HSE06 gives interstitial H near the Si(001)/Si4O5N2 interface (0.5 Å into the amorphous Si4O5N2 from interface 1, bonded to 1 Si at charge +1, bonded to 1 Si at charge -1, Fermi level at the VBM of Si, against H2 molecules) (remark: one site in one model; includes a wider rearrangement of the stack; not checked against measurements) a defect formation energy in charge state +1 of -0.15 eV.
transition-state theory on ωB97M-V//r²SCAN+rVV10 predicts that the reaction O-W(NtBu)2(NMe2)* + H2O → O-W(NtBu)2(OH)* + HNMe2 (co-reactant's ligand exchange; following O-H* + W(NtBu)2(NMe2)2 → O-W(NtBu)2(NMe2)* + HNMe2; the grafted W is bonded to one O of the surface) on SiO2(101) surface (α-cristobalite) bearing 4.9 OH/nm² as single silanols (1.63 nm² cell) (remark: r2SCAN+rVV10 missed its lab check on barriers; the products lie above the transition state) has a log10 k_ads→TS (k in s⁻¹) at 300 °C of 6.8 and a log10 k_ads→TS (k in s⁻¹) at 400 °C of 7.5.
r²SCAN+rVV10//PBE0-D3(BJ) predicts that the gas-phase reaction AlH2(dmap) → AlH(CH3N(CH3)CH2CH(CH2)O) + H2 (dmap: 1-dimethylamino-2-propoxide) (remark: the same calculation in ωB97M-V missed its lab check on main-group barriers) has a ΔH‡(298 K), single step of 234.4 kJ mol⁻¹.
scalar-relativistic r²SCAN predicts that the selenium–osmium neutral-atom pair in isolation (lowest electronic state found) has a HOMO level at 1.4 Å separation of -4.85 eV, a HOMO level at 1.5 Å separation of -4.53 eV, a HOMO level at 1.6 Å separation of -4.35 eV, a HOMO level at 1.8 Å separation of -4.74 eV and a HOMO level at 2 Å separation of -5.13 eV.
ωB97M-V//ωB97X-D3(BJ) gives gaseous Ni(O2CH)2⁺ (doublet, cation of: bis(formato)nickel) an E_elec(S = 3/2) − E_elec(S = 1/2) of 0.65 eV.
PBEsol predicts that substitutional Pt on the Si sublattice paired with a single Si vacancy in Pt2Si (No. 139) (remark: the same calculation in r2SCAN missed its lab check on diffusion in compounds; a lower path may exist) has an in-plane migration energy Em (⊥ c) of 2.40 eV, a basal-plane diffusion activation energy Q, E_f + Em, stoichiometric composition at 300 °C of 6.66 eV, a migration energy along the c axis of 2.69 eV and an activation enthalpy for diffusion parallel to c, ΔHf + ΔHm, at stoichiometry and 300 °C of 6.95 eV.
r2SCAN predicts that an interstitial Sc atom in amorphous hydrogenated silicon carbonitride, a-SiCN:H, containing 39 at.% H (charge +3, mean over cells' lowest sites) (remark: the glass is a bond-switching model) has a Bader charge on the Sc atom of 1.94 e and a total magnetization of 0 μ_B.
RPBE ΔSCF on r²SCAN+rVV10 geometries gives an O atom (bonded to 2 Al and Ni of the surface; one of 3 alike) of reacted O3 (split into 3 × O (on Al and Ni)) on pristine NiAl(110) (coverage 1.08 per nm²) (remark: its lab check passed, but had no case like this; other products may be lower) an O 1s core-electron binding energy (CEBE) from EF on a scale anchored to one measured line of 529.61 eV.
rev-vdW-DF2 predicts that SiCl4 adsorbed on Si-terminated tetragonal MoSi2(112) precovered with 3.2 CH per nm² (1.24 nm² cell) has a net Bader charge of the adsorbate of -0.03 e, a ΔΦ_ads of -0.11 eV and a highest adsorbate normal-mode frequency (harmonic approximation) of 592 cm⁻¹.
scalar-relativistic r²SCAN gives the iridium–bismuth neutral-atom pair in isolation (lowest electronic state found, classical scattering by the repulsive part of the potential, Ir striking Bi at rest, by laboratory energy) (remark: not checked against measurements) a stopping cross section due to elastic nuclear collisions at 192 eV of 585 eV Å², a stopping cross section due to elastic nuclear collisions at 576 eV of 1180 eV Å², a stopping cross section due to elastic nuclear collisions at 1920 eV of 2310 eV Å² and a stopping cross section due to elastic nuclear collisions at 5759 eV of 4000 eV Å².
HSE06 gives interstitial As in Dy2O3 (No. 206) (with the pure elements as reservoirs) (remark: a lower state may be missing; an unsure finite-size correction; the guest's 4f shell is frozen; not checked against measurements) a formation energy (charge +5, Fermi level at VBM) of -5.66 eV.
r²SCAN+rVV10 predicts that TaN(100) slab (cubic polymorph), initially bare, with Cl surface coverage of 20.8 atoms per square nanometre (0.77 nm² cell) (remark: a rebuilt layer, which a real surface needn't reach; r2SCAN+rVV10's magnetism here may be an artefact; the slab may be too thin; the starting surface has a lower form) has a work function Φ of 5.95 eV and a Φ(modified) − Φ(unmodified) of 2.83 eV.
r2SCAN predicts that a Zn atom (bonded to 4 O; 3.55 Å from the defect) at an O vacancy holding one H (charge -1; as H on metal; the missing O was bonded to 2 In and 2 Zn; nearest metals In at 1.7 Å, Zn at 1.9 Å, Zn at 2.0 Å, Zn at 2.6 Å and Zn at 3.3 Å) in a-InGaZnO (In:Ga:Zn = 1:1:2) (remark: such values missed their lab check; a learned potential made the glass; it may ionize in a larger cell; metals trap two of the electrons, and in HSE06 such forms are almost never as stable as charge +1; includes a lasting rearrangement of the glass) has a nuclear quadrupole coupling constant C_Q of ⁶⁷Zn of 12.5 MHz and a quadrupolar asymmetry of 0.46.
r²SCAN+rVV10 gives the reaction O-H* + HfCp(NMe2)3 → O-Hf(C5H5)(NMe2)2* + HNMe2 (HfCp(NMe2)3 = (cyclopentadienyl)tris(dimethylamido)hafnium) at a full inhibitor layer of aniline (bound by aniline + OH* → C6H6N* + H2O; 4.2 per nm²) on non-crystalline HfO2 with 6.7 surface OH groups per square nanometer (1.19 nm² cell) (remark: not checked against measurements; a surface atom is drawn up, over an unknown barrier; an unconfirmed saddle; one patch of a glass that a learned potential made) an ETS relative to the separated reactants of 1.67 eV, an energy barrier with respect to the adsorbed state of 2.40 eV and a ΔETS = ETS(with inhibitor) − ETS(without inhibitor), best site on each surface of 3.40 eV.
HSE06 predicts that a vacancy of N in wurtzite GaN (P63mc) (charge +2, spin 1/2, about C3v symmetry, nucleus: Ga with 4 N at 1.93 to 1.98 Å, 3.05 Å from the atom with the most spin, mean of 6 alike) (remark: this charge is never the stable one; rough, as it's sensitive to the k-mesh; the isotropic part lacks core polarization) has a gallium-69 contact hyperfine constant of 20.3 MHz and a ⁶⁹Ga anisotropic hyperfine parameter b (A∥ = a + 2b) of 1.40 MHz.
HSE06 (relaxed in HSE06) predicts that hydrogen interstitial (H_i) in amorphous Ga-Zn oxide with Ga:Zn = 2:1 (168-atom sample no. 4) (remark: a learned potential made the glass; not checked against measurements; the RPA puts such levels lower in energy) has a depth of the (+1/-1) level below the conduction band edge with each charge state at its most stable site and only the hydride counted at -1 of -0.26 eV and an E_CBM − ε(+1/-1), each charge state in its own ground-state site of -0.25 eV.
r2SCAN gives Nb3Si2 (No. 127) a unit-cell edge length a of 6.730 Å and a lattice constant c of 3.505 Å.
RPBE//r²SCAN+rVV10 gives the reaction La(acac)2* + Cl* → La vacancy + LaCl(acac)2(g) at a top La atom (originally bonded to 8 Cl) on LaCl3(10-10) facet (1.96 nm² cell) (remark: not checked against measurements) an etch product desorption energy of 0.99 eV.
HSE06 on r²SCAN geometries gives an O atom (bonded to 2 In and 1 Ga; 3.06 Å from the defect) at interstitial H (charge -1; as a hydroxyl; nearest metals Ga at 2.5 Å, In at 2.7 Å, Ga at 3.2 Å, In at 3.2 Å and Ga at 3.5 Å) in amorphous In-Ga-Zn oxide (In:Ga:Zn = 2:2:1) (remark: such values missed their lab check; a learned potential made the glass; it may ionize in a larger cell; metals trap two of the electrons, and in HSE06 such forms are almost never as stable as charge +1; includes a lasting rearrangement of the glass) an oxygen-17 quadrupolar coupling C_Q of 5.32 MHz.
r²SCAN+rVV10 predicts that the reaction Si* + F* + CH3OH(g) → Si(OCH3)* + HF(g) at a top Si atom (originally bonded to 3 N and 1 F) on (0001) surface of β-Si3N4 covered with 6.0 F/nm² and 6.0 NH/nm² (1.50 nm² cell) (remark: not checked against measurements) has a ΔE of ligand uptake of 0.40 eV.
PBEsol on HSE06 geometries gives a Fe-for-Sn substitution in rutile SnO2 (No. 136) (charge +1, spin 3/2, about D2h symmetry, nucleus: O with 1 Fe at 1.93 Å and 2 Sn at 2.12 Å, 1.93 Å from the atom with the most spin, mean of 2 alike) (remark: the ground state is unsure) a ¹⁷O isotropic hyperfine coupling constant of -2.60 MHz, a ¹⁷O dipolar hyperfine coupling T (A∥ = a_iso + 2T) of 3.64 MHz and an atomic spin population (Voronoi partitioning) of 0.047 electrons.
ωB97M-V//ωB97X-D3(BJ) gives gaseous GaF2Cl (name: chlorodifluorogallium) an energy change of the cation on relaxation from the neutral geometry of -0.65 eV and an energy change of the anion on relaxation from the neutral geometry of -1.31 eV.
r2SCAN predicts that TiN (No. 225) has an E_f of -1.95 eV per atom. Experiment gives TiN (Fm-3m) a formation enthalpy of -337.86 kJ/mol (298 K).
r2SCAN gives an O atom (bonded to 3 Ga; 3.22 Å from the defect) at interstitial H (charge -1; as a hydroxyl; nearest metals In at 2.6 Å, Zn at 2.6 Å, Ga at 3.0 Å, Ga at 3.0 Å and Ga at 3.1 Å) in low-density a-InGaZnO4 model with ρ = 5.24 g·cm⁻³ (remark: such values missed their lab check; a learned potential made the glass; metals trap two of the electrons, and in HSE06 such forms are almost never as stable as charge +1; the sign means little, as η is near 1) an oxygen-17 quadrupolar coupling C_Q of 3.68 MHz and a quadrupolar asymmetry of 0.91.